Calculated properties

Crystal & Space group & Case & Functional & Remark & Result \\
\hline
dinickel silicide & Pnma & vacancy-mediated Ge diffusion, replacing nickel, paired with a nickel vacancy, b the shortest and c the longest axis & optB86b-vdW on r2SCAN geometries & not checked against measurements; activation energies built on it missed their lab check & migration barrier (along [010]) 1.09 eV; upper bound on the migration barrier (in all three dimensions) 1.23 eV; top of the highest hop in which the guest moves (above the lowest guest-vacancy pair) 1.00 eV \\
amorphous In-Ga-Zn oxide (In:Ga:Zn = 1:4:1) & - & O atom (of a hydroxyl; neighbours Ga at 1.91 Å (which has 4 O), Ga at 1.98 Å (4 O); H at 0.988 Å; 0.99 Å from the defect) at interstitial H (charge -1; as a hydroxyl; nearest metals Ga at 2.5 Å, Ga at 2.5 Å, Ga at 2.7 Å, Ga at 2.9 Å and Zn at 2.9 Å) & LAK ΔSCF on r2SCAN geometries & a learned potential made the glass; metals trap two of the electrons, and in HSE06 such forms are almost never as stable as charge +1; includes a lasting rearrangement of the glass; without the cell's charged background, about 0.2 eV higher per unit of positive charge & core-level O 1s binding-energy shift (relative to its element's mean in the defect-free film) 1.25 eV \\